Simulation summary

According to rev-vdW-DF2, the (100) surface of IrPt (C2/m) (9.0 Å film) has a density of states within about 0.2 eV of the Fermi energy of 1.470 states/eV per atom.